[r2SCAN+U+rVV10] CsMo3Cl7 (space group P-31c), (10-11) surface: specific surface energy = 0.20 J/m2
[r2SCAN+rVV10] orthorhombic TlAgTe(201) surface (space group No. 62): specific surface energy = 0.41 J/m2
[r2SCAN+rVV10] LaPt2Ge2 (space group P4/nmm), (100) surface: specific surface energy = 1.34 J/m2
[r2SCAN+rVV10] hexagonal Pt2BiSb(10-10) surface (space group No. 187): specific surface energy = 0.86 J/m2
[r2SCAN+rVV10] hexagonal Ba3MgSb2O9(10-12) surface (space group No. 194): specific surface energy = 1.34 J/m2
[DFT (r2SCAN)] cubic Ti6IrZn(100) surface (space group No. 200): specific surface energy = 2.06 J/m2
[DFT (r2SCAN)] tetragonal Sc2Ir5BeB2(110) surface (space group No. 127): specific surface energy = 2.37 J/m2
[DFT (r2SCAN)] orthorhombic SrLaScO4(100) surface (space group No. 36): specific surface energy = 0.99 J/m2
[DFT (r2SCAN)] orthorhombic Al2SiTe(110) surface (space group No. 33): specific surface energy = 0.63 J/m2
[DFT (r2SCAN)] monoclinic Tb2MgIr2(010) surface (space group No. 15): specific surface energy = 1.31 J/m2
[r2SCAN+rVV10] orthorhombic Au2SnTeS2(100) surface (space group No. 44): specific surface energy = 0.26 J/m2
[DFT (r2SCAN)] RbCdBr3 (space group Pnma), (111) surface: specific surface energy = 0.19 J/m2
[DFT (r2SCAN)] Sr9Sn3O2 (space group P-3m1), (10-10) surface: specific surface energy = 0.63 J/m2
[r2SCAN+rVV10] tetragonal Ca3EuO4(110) surface (space group No. 123): specific surface energy = 0.83 J/m2
[DFT (r2SCAN)] tetragonal Nb8Rh(110) surface (space group No. 139): specific surface energy = 2.25 J/m2
[RPBE] orthorhombic BaPd5As2(100) surface (space group No. 71): specific surface energy = 0.53 J/m2
[r2SCAN+rVV10] monoclinic YSb3S6(100) surface (space group No. 11): specific surface energy = 0.30 J/m2
[DFT (r2SCAN)] UNiGa5 (space group P4/mmm), (100) surface: specific surface energy = 1.27 J/m2
[DFT (r2SCAN)] tetragonal Pb8Zr4Ti3GeO24(105) surface (space group No. 107): specific surface energy = 0.95 J/m2
[DFT (r2SCAN)] cubic Hf4N(100) surface (space group No. 221): specific surface energy = 1.81 J/m2
[DFT (r2SCAN)] orthorhombic Ir3Zn5(111) surface (space group No. 65): specific surface energy = 1.74 J/m2
[DFT (r2SCAN)] cubic ZrOsBe4(311) surface (space group No. 216) (remark: may be polar): specific surface energy = 2.87 J/m2
[DFT (r2SCAN)] triclinic Ag8Cd15Ga8SnS32(100) surface (space group No. 1): specific surface energy = 0.30 J/m2
[DFT (r2SCAN)] monoclinic YHf4N6(10-1) surface (space group No. 12): specific surface energy = 1.05 J/m2